DFT results

compound	system	theory	remark	E_seg relative to a substitutional site in bulk WSi2 (negative if bound) [eV]
Co substituting for W at the (114)[1-10] symmetric tilt grain boundary in C11b WSi2	substituting on the most compressed W site, one solute atom per 0.82 nm²	r2SCAN	not checked against measurements	-0.08